Crystal & Space group & Case & Method & Remark & Result \\
\hline
MgZnTe$_{2}$ & #115 & - & r2SCAN & - & cell volume per atom 31.1 Å^3/atom \\
Hf$_{2}$N$_{2}$Te & #194 & - & PET-OMAD-S (machine-learned potential) & - & lowest optical phonon frequency at Γ (imaginary shown as negative) 47.96 1/cm \\
LaCu2InO4 & P-3m1 & +1.5% biaxial strain in the (0001) plane & PBEsol & - & lowest optical phonon frequency at Γ (imaginary shown as negative) 28.78 1/cm \\
In$_{7}$Sn$_{2}$ & #162 & biaxially strained by +0.8% in the (11-20) plane & HSE06 & - & calculated energy band gap 0.00 eV \\
SnWS4 & P-6m2 & - & HSE06+D3(BJ) & without LO-TO splitting & maximum zone-center phonon frequency (no LO-TO splitting) 432 1/cm \\
NbWMo$_{2}$ & #44 & - & BEEF-vdW & - & cell volume per atom 16.5 Å^3/atom \\
Ti$_{2}$Te & #194 & - & r²SCAN+SOC & - & density of electronic states g(E) within roughly 0.2 eV on either side of the Fermi level 0.715 states/eV per atom \\
Rb$_{2}$BiOF$_{5}$ & #107 & - & PBEsol & - & cell volume per atom 20.2 Å^3/atom \\